r2SCAN meta-GGA gives CoAgNi4Al8 [P2/m] a mean distance between the silver site and the 14 closest atoms of 2.708 Å.